Compound & Space group & System & Functional & Near-Fermi-level density of states (DOS, window half-width ≈ 0.4 eV) [states/eV per atom] \\
\hline
AsHf2P & R-3m, rhombohedral & Zr substitutional on Hf (Zr_Hf), sublattice concentration 1/32 & DFT (PBEsol) & 0.397 \\